With PBEsol, we obtain for Li₄CaN₂ (#141) a ΔEf of -0.56 eV/atom.
As measured, LiCl (Fm-3m) has a formation enthalpy of -408.7 kJ/mol (298.15 K). With PBE, we obtain for B3 LiCl a ΔEf of -1.88 eV/atom.
Calculations on Y2ScInN4 (P2/m) (-2.4% biaxial strain in the (001) plane, other dimensions held) with PBE yield a mh* (harmonic average over directions) of 0.441 m0.
Calculations on CsCdClI2 (Pmmm) (+1% biaxial strain in the (010) plane) with PBE yield a longest Cs bond length in the first coordination shell of 4.532 Å and a (010) out-of-plane strain of -0.550 %.
With r2SCAN, we obtain for PbSi4C5 (R3m) (-3.6% biaxial strain in the (0001) plane, other dimensions held) (remark: doubtful: the gap is so narrow that the bands may be inverted) a conduction-band effective mass of 0.39 m0.
With MACE-MPA-0 (machine-learned potential), we obtain for KScZr₂O₆ (#25) a ΔEf of -3.14 eV/atom.
With PET-MAD-S 1.6 (machine-learned potential), we obtain for Ag₂CuIn (#25) a GH of 28.38 GPa, a Young's modulus (Voigt–Reuss–Hill average) of 77.19 GPa, a Hill-averaged Poisson ratio of 0.360, a vL (polycrystal) of 3.651 km s⁻¹, a transverse sound velocity vt of the polycrystalline aggregate of 1.708 km s⁻¹ and a ΘD (elastic) of 223.5 K.
With r2SCAN+SOC, we obtain for HgZnS₂ (#186) an atomic volume of 22.5 Å3/atom.
Calculations on CaZn3S4 (P3m1) with PBEsol yield a conduction-band effective mass of 0.19 m0.
With PBE, we obtain for CdZrN₂ (#166) (remark: doubtful) a conduction-band effective mass of 0.23 m0.
With PET-OMAD-S (machine-learned potential), we obtain for a 2D sheet of ZrTe₂ (-1.5% equibiaxial in-plane strain) a lowest zone-center optical phonon frequency (negative if imaginary) of 98.27 cm^-1.
With LDA, we obtain for Mg₂CdZn₅O₈ (#8) (biaxially strained by +0.5% in the (001) plane) a calculated direct band gap of 0.994 eV.
Calculations on Ge₃Si₅ (#38) (-2.4% [010] uniaxial strain, lateral dimensions fixed) with LDA (remark: doubtful: the gap is so narrow that the bands may be crossed or inverted) yield a calculated VBM–CBM gap of 0.12 eV.
Calculations on Be₃CdS₃Se (#160) with PBEsol yield a bulk elastic modulus of 78 GPa.
Calculations on WMoS₂Se₂ (#6) (ε_biax = +3% in the (001) plane, all other strains zero) with vdW-DF-cx yield a conduction-band effective mass of 0.43 m0.
Calculations on PtPd₃Si₄ (#6) with LDA yield an electronic density of states near the Fermi level (within about 0.2 eV) of 0.289 states/eV per atom.
With PBEsol, we obtain for Nb₂TiRe (#10) (biaxially strained by +2.4% in the (001) plane) (remark: without LO-TO splitting) a highest Γ-point phonon frequency of 258 cm^-1.
Calculations on W₇Re (#115) with PBEsol yield a ΔEf of 0.10 eV/atom.
Calculations on Sr2ZnN2 (I4/mmm) (+2% biaxial strain in the (001) plane) with PBE yield a calculated VBM–CBM gap of 0.89 eV.
With r2SCAN, we obtain for Ba₂NdPaO₆ (#225) a net magnetization of 0.30 Bohr magnetons per atom.
Calculations on La₂SSe₂ (#187) with PBE+D4 yield a bulk elastic modulus of 51 GPa.
With PET-OMat-S (machine-learned potential), we obtain for SnCSi₂O₈ (#156) (pressurized to 6 GPa) an atomic volume of 17.0 Å3/atom.
Calculations on MnFeCo₆ (#123) with MACE-MPA-0 (machine-learned potential) yield an atomic volume of 11.3 Å3/atom.
With PBEsol, we obtain for CoCuAl₂ (#123) a lowest zone-center optical phonon frequency (negative if imaginary) of 156.9 cm^-1.